Computed values

The point defect Hf$_\text{Ni}$ in NiSi in Pnma was studied in RPBE on r2SCAN geometries (remark: not checked against measurements), where its solution energy of Hf relative to bulk Hf and bulk Ni equals 2.08 eV. C$_\text{Si}$–P$_\text{Si}$ in 4H-SiC (4H polytype, charge 0, spin 1/2, on the quasi-cubic site of Si and the quasi-cubic site of Si, about C1 symmetry, nucleus: Si with 4 C at 1.88 to 1.90 Å, 2.67 Å from the atom with the most spin) was studied in hybrid DFT (HSE06) (remark: this charge is never the stable one; the isotropic part lacks core polarization), where its ²⁹Si A-tensor principal component of least magnitude equals -47.7 MHz, its ²⁹Si principal hyperfine coupling constant (intermediate in magnitude) equals -48.9 MHz and its largest-magnitude principal component of A(²⁹Si) equals -57.7 MHz. the elementary step SiH$_3$N(CH$_3$)$_2$* → SiH$_2$N(CH$_3$)$_2$* + H* on the F-precovered (10.1 per nm²) Si-terminated RhSi(011) surface of MnP type, axes b < a < c (A = 1.58 nm²) was studied in harmonic transition-state theory on r2SCAN+rVV10//rev-vdW-DF2 (remark: the same calculation in rev-vdW-DF2 missed its lab check on clean surfaces' barriers; the layer has a lower arrangement that the search missed; the surface itself rearranges; counts from the reactant's rearranged layer; may include a further rebuilding of the surface; any barrier to entering the layer is left out; may be too fast, as any rise to the separated fragments isn't counted), where its log10 γ (reaction probability per gas-phase collision with the surface, no blocking by the layer, 300 °C) equals 0.0. Within DFT (r2SCAN), interstitial Ag at the Cd core of the Frank partial of interstitial type in CdTe in F$\bar{4}$3m (b = 1/3⟨111⟩, ξ = ⟨110⟩, SF plane (111), best core geometry from the search, supercell length 18.5 Å per defect along the line) (remark: this method missed its lab check in Si; includes the potential of a charged line, which depends on the cell) is found to have a segregation energy to the dislocation with E$_F$ at VBM + 0.67 eV, sign chosen so that positive means attraction of 0.69 eV and a segregation energy to the dislocation with E$_F$ at VBM + 1.15 eV, sign chosen so that positive means attraction of 0.69 eV. Within B3LYP-D4/C-PCM, the first transition state in the aqueous cleavage of the Si-Si bond of SiH(OH)2-SiH3 (a cluster model of silicon) by HF with H3O⁺ (3 further explicit waters, etchant at 1 mol/L, its parts already together, associative path; at this point: Si-F forms and 2 H transfers) is found to have a Si–Si_LG distance (LG: leaving group) of 2.352 Å, a magnitude of the imaginary wavenumber of 413 1/cm, a Si-F distance (forming bond) of 1.980 Å and a ∠(forming bond, bond to LG) of 83 °. Within DFT (r2SCAN), an O atom (bonded to 3 In; 3.05 Å from the defect) at an O vacancy holding one H (charge -1; as H on metal; the missing O was bonded to 3 In and 1 Ga; nearest metals In at 1.8 Å, Ga at 1.9 Å, In at 2.4 Å, In at 2.8 Å and In at 3.4 Å) in amorphous phase of In-Ga-Zn-O with 10:1:1 cation stoichiometry (remark: not checked against measurements; a learned potential made the glass; it may ionize in a larger cell; metals trap two of the electrons, and in HSE06 such forms are almost never as stable as charge +1; without the cell's charged background, about 0.2 eV higher per unit of positive charge; with the core hole its sign may differ) is found to have an initial-state O 1s core-level binding energy shift relative to the O average in the defect-free film of 0.09 eV and an initial-state ΔBE(O 1s) vs. the same atom without the defect of 0.00 eV. a single chlorine adatom on a bare InAs(110) surface was studied in transition-state theory on HSE06//r2SCAN+rVV10 with r2SCAN+rVV10's prefactor (remark: the same calculation in r2SCAN+rVV10 missed its lab check on barriers; the program warned about an electronic state), where its jump rate per path along the easiest diffusion direction at 25 °C equals 340000 s⁻¹, its jump rate per path along the easiest diffusion direction at 100 °C equals 7.3e+06 s⁻¹, its jump rate per path along the easiest diffusion direction at 250 °C equals 2.4e+08 s⁻¹ and its jump rate per path along the easiest diffusion direction at 400 °C equals 1.7e+09 s⁻¹. Within RPBE//rev-vdW-DF2, the CHCHCHCHCCH + O → CHCHCCHCCH + OH reaction with all species adsorbed on Ir(100) is found to have an activation barrier from reactants adsorbed at infinite separation of 1.40 eV. An O atom (bonded to 2 In and 1 Zn; 1.77 Å from the defect) at interstitial H (charge +1; as a hydroxyl; nearest metals Zn at 2.3 Å, In at 2.4 Å, In at 2.4 Å, In at 2.6 Å and In at 3.7 Å) in amorphous indium zinc oxide with an atomic In:Zn ratio of 5:1 was studied in DFT (r2SCAN) (remark: not checked against measurements; a learned potential made the glass; without the cell's charged background, about 0.2 eV higher per unit of positive charge; with the core hole its sign may differ), where its initial-state O 1s core-level binding energy shift relative to the O average in the defect-free film equals -0.17 eV and its initial-state ΔBE(O 1s) vs. the same atom without the defect equals 0.30 eV. Within r2SCAN ΔSCF on r2SCAN+rVV10 geometries, an O atom (bonded to C) of intact adsorbed CO on bare m-HfO$_2$($\bar{1}$11) surface (0.76 nm⁻² coverage) (remark: not checked against measurements) is found to have an initial-state term of ΔE$_B$(O 1s) relative to O attached to C in CO gas of 0.90 eV. An O atom (bonded to 2 In and 2 Zn; 3.32 Å from the defect) at an O vacancy holding one H (charge +1; as H on metal; the missing O was bonded to 1 In, 1 Ga and 2 Zn; nearest metals Zn at 1.9 Å, Zn at 2.0 Å, Ga at 2.1 Å, In at 2.4 Å and In at 3.3 Å) in amorphous phase of In-Ga-Zn-O with 2:3:1 cation stoichiometry was studied in DFT (r2SCAN) (remark: such values missed their lab check; a learned potential made the glass), where its ¹⁷O quadrupolar coupling constant C_Q equals -1.82 MHz and its asymmetry η$_Q$ of the quadrupole coupling tensor equals 0.87. Within DFT (PBEsol), the band of the bend of OH bonded to Si (mixed with the Si-O stretch of OH bonded to Si; 2 modes per cell) at the reacting site before the step O-SiMe3* + MgCp2 → O-Mg(C5H5)* + Si(C5H5)Me3 (earlier: SiMe3(NMe2) binds at O-H and loses NMe2 as HNMe2) on α-cristobalite SiO2(101) with 4.9 single silanols per nm² (1.6 nm² cell) (remark: not checked against measurements; rough, from few k-points) is found to have an I$_{IR}$ per cell (in-plane, x + y) of 160 km/mol. Within dielectric-dependent range-separated hybrid r2SCAN, Cl adatom on free-standing monolayer SnO (remark: such values missed their lab check) is found to have a (−/+) thermodynamic transition level above the valence band edge of 2.48 eV, a (−/+) thermodynamic transition level below the conduction band edge of 3.14 eV and a CTL (+1/-1) w.r.t. vacuum of -4.58 eV. Within DD-r2SCAN, the point defect C$_\text{O}$ in A-type La$_2$O$_3$ (net spin moment: 1 μB for charge +5, 0 μB for charge +4, metastable defect configuration for charge +5) (remark: it has rearranged away from the named sites; one charge is never the lowest (negative U); an unsure charge correction) is found to have a ΔQ (+5/+4) of 3.42 amu^½ Å and a largest atom displacement on changing charge state, +5/+4 of 0.20 Å. Within DFT (r2SCAN), an O atom (bonded to 3 Ga; 3.43 Å from the defect) at an O vacancy holding two H (charge +2; as one H on metal and a hydroxyl; the missing O was bonded to 3 Ga; nearest metals Ga at 1.7 Å, Ga at 2.1 Å, Ga at 2.9 Å, Ga at 3.3 Å and Ga at 3.4 Å) in Ga$_2$O$_3$ (amorphous) (remark: such values missed their lab check; a learned potential made the glass) is found to have a ¹⁷O quadrupolar coupling constant C_Q of 5.96 MHz and an asymmetry η$_Q$ of the quadrupole coupling tensor of 0.49. Within PBEsol ΔSCF on HSE06 geometries, an O atom (bonded to 2 Si at 1.61 to 1.65 Å with an angle of 148°; 2.2 Å from the defect's centre; 1.1 Å into the amorphous SiO2 from the Si/SiO2 interface at the channel's upper face) at an O vacancy (charge 0; 0.1 Å into the amorphous SiO2 from the Si/SiO2 interface at the channel's upper face) in a stack of ZrO2/SiO2 on Si(001) (remark: atoms' shifts narrowly missed their lab check; one small model of the interface) is found to have a ΔBE of O 1s (reference: mean line inside the a-SiO$_2$ on top of the channel, defect absent) of -0.57 eV, an initial-state contribution to the O 1s core-level shift, referenced to the mean line in the defect-free amorphous SiO$_2$ on the channel's upper face of 0.05 eV and a final-state ΔE$_B$ of O 1s relative to the mean line in amorphous SiO$_2$ on the channel's upper surface without the defect of -0.62 eV.